compound; case; method; remark; result
α-cristobalite SiO2(101) with 4.9 single silanols per nm²; "Zr atom (in C9H17N2O3Zr; bonded to 2 N and 3 C, and to O of the surface) of the adsorbed product of the step O-Zr(C5H5)(NMe2)2* + O3 → O-Zr(NMe2)2(C5H5O3)* (earlier: ZrCp(NMe2)3 binds at O-H and loses NMe2 as HNMe2), coverage 0.61 per nm²"; HSE06 ΔSCF on r2SCAN+rVV10 geometries; "not checked against measurements; the product may have lower forms; less sure for a transition metal in a compound"; Zr 3d5/2 core-level binding-energy shift relative to Zr bonded to 3 N and 5 C in gaseous ZrCp(NMe2)3 0.67 eV
clean monoclinic ZrO2(001) surface; "surface Zr atom (bonded to 4 O, and to Cl of the adsorbate; 0.9 Å below the adsorbate-free surface's top heavy atom) beside reacted SiMe3Cl (split into C3H9Si (on O) and Cl (on Zr)), areal coverage of 0.93 per square nanometer"; r2SCAN ΔSCF on r2SCAN+rVV10 geometries; "its lab check passed, but had no case like this; the surface is metastable, as it has a lower form; other products may be lower; less sure for a transition metal in a compound"; "Zr 3d5/2 CLS relative to the substrate component -0.04 eV; Zr 3d5/2 XPS shift due to initial-state effects, measured from the substrate's own peak -0.21 eV; final-state (screening) contribution to the Zr 3d5/2 binding energy shift from the substrate line 0.17 eV"
β-Si3N4(0001) with 6.0 OH and 6.0 NH per nm²; "Zr atom (in C12H33N4Zr; bonded to 4 N, and to O of the surface) of reacted Zr(NEtMe)4 (turned into C12H33N4Zr (with H from the slab, on O)), coverage 0.67 per nm²"; HSE06 ΔSCF on r2SCAN+rVV10 geometries; "not checked against measurements; the surface is metastable, as it has a lower form; other products may be lower; less sure for a transition metal in a compound"; core-level Zr 3d5/2 binding-energy shift (relative to Zr bonded to 4 N in gaseous Zr(NEtMe)4) 0.54 eV